Crystal; Symmetry; Case; Method; Remark; E_vac − E_VBM [eV]
(010)-oriented monoclinic barium gallium tin arsenide Ba2GaSnAs surface; P2_1/m; 6.9 Å film; hybrid DFT (HSE06); -; 3.50
(110)-oriented orthorhombic ordered In0.5Al0.5As0.5Sb0.5 surface; Pmn2_1; 15.0 Å film; SCAN+rVV10; -; 5.10
IrF4; Fdd2; (100) surface, 9.4 Å film; HISS; -; 7.47
MgZn3O4; I4/mmm; (100) surface, 4.3 Å film; DFT (r2SCAN); -; 5.01
MnPdO4; -; Cl substituting for O (next to 2 Mn and 1 Pd) in a sheet, 1 in 24; DFT (PBEsol); "not the ground state; doubtful"; 6.53
(100)-oriented orthorhombic calcium cadmium antimonide Ca2CdSb2 surface; Pnma; 10.7 Å film; DFT (PBEsol); -; 3.21
(100)-oriented tetragonal tin mercury sulfide SnHg3S4 surface; I-42m; 12.0 Å film; optB88-vdW; -; 4.80
tin platinum oxide SnPt2O6; -; ultrathin sheet; hybrid DFT (HSE06); -; 8.18
SrPb2O2Cl2; C2/m; sheet, 1 layer; rVV10; -; 6.21
(010)-oriented monoclinic thallium indium titanium fluoride TlInTiF6 surface; Cm; 12.1 Å film; DFT (PBEsol); -; 6.56
AsP3; -; Se_As in a sheet, 1 in 12; r2SCAN+rVV10; doubtful; 5.50
(11-20)-oriented trigonal ordered AlAs0.25Sb0.75 surface; P3m1; 10.6 Å film; PBEsol+D3(BJ); -; 5.06
W2SnS4Se2; -; V_W^0 (next to 3 S and 3 Se) in a sheet, 27-atom cell; PBE0@PBE; doubtful; 6.15
triclinic NbS2F2; P-1; ultrathin sheet, 2 layers; r2SCAN+D3(BJ); -; 5.67
AlHfNbO6; P42nm; (100) surface, 4.7 Å film; hybrid DFT (HSE06); -; 8.70
(110)-oriented zinc-blende BePo surface; -; 12.3 Å film; HISS+SOC; -; 4.65